Simulation summary

orthorhombic scandium(III) selenide [Pnma], under biaxial strain of +2% in the (100) plane, other dimensions fixed / DFT (PBE) / hole eff. mass (directional harmonic avg.) 0.510 m_0 / energy difference ΔE with respect to the unstrained lattice 7.870 meV per atom / mean in-plane stress σ_∥ (positive = tensile) 2.915 GPa
tetragonal LiNaBr2 [P4/mmm] / DFT-LDA / hole eff. mass (directional harmonic avg.) 0.830 m_0 / shear modulus (VRH average) 17.20 GPa / Young's modulus (Voigt–Reuss–Hill average) 43.12 GPa / elastic stiffness c11 51.25 GPa / elastic stiffness c12 23.77 GPa
orthorhombic Ti2PbSrO6 [Pmm2], P = 8 GPa / DFT (PBE) (remark: doubtful) / hole eff. mass (directional harmonic avg.) 0.918 m_0
α-quartz SiO2 [P3221], +1% biaxial strain in the (0001) plane / DFT (PBE) (remark: doubtful: the differences between the cells may be largely numerical noise or rounding) / hole eff. mass (directional harmonic avg.) 3.175 m_0
Ga5AlN6 [R3], +1% uniaxial strain along [0001] / DFT (PBEsol) / hole eff. mass (directional harmonic avg.) 0.510 m_0 / energy difference ΔE with respect to the unstrained lattice 1.167 meV per atom / applied uniaxial stress (σ > 0 for tension) 3.446 GPa
tetragonal HgNa2I4 [I-4], (001)-plane biaxial strain: -1% / r2SCAN meta-GGA / hole eff. mass (directional harmonic avg.) 1.030 m_0
monoclinic Mo3CrO12 [Pm] / rVV10 / hole eff. mass (directional harmonic avg.) 1.839 m_0
rhombohedral ZrHfPb2O6 [R3m], (11-20)-plane biaxial strain: +2.4% / vdW-DF-cx (remark: doubtful) / hole eff. mass (directional harmonic avg.) 1.786 m_0
tetragonal SnLiCsN2 [P-4m2], under biaxial strain of +1% in the (001) plane, other dimensions fixed / DFT (PBEsol) / hole eff. mass (directional harmonic avg.) 1.551 m_0 / energy difference ΔE with respect to the unstrained lattice 1.509 meV per atom / mean in-plane stress σ_∥ (positive = tensile) 1.429 GPa
rhombohedral Al2Ga2AsSb3 [R3m], -1.5% uniaxial deformation along [0001] / DFT (PBEsol) / hole eff. mass (directional harmonic avg.) 0.102 m_0 / energy difference ΔE with respect to the unstrained lattice 1.926 meV per atom / applied uniaxial stress (σ > 0 for tension) -1.507 GPa
Mg2PI [P3m1] / DFT (PBEsol) (remark: doubtful) / hole eff. mass (directional harmonic avg.) 0.443 m_0
rhombohedral gallium(III) phosphide [R-3m], (11-20)-plane biaxial strain: +1% / PBE+D4 / hole eff. mass (directional harmonic avg.) 0.211 m_0 / energy difference ΔE with respect to the unstrained lattice 2.265 meV per atom / mean in-plane stress σ_∥ (positive = tensile) 1.767 GPa; vs measured: unstrained GaP (F-43m): hole mass = 0.6 m_e (weighted average)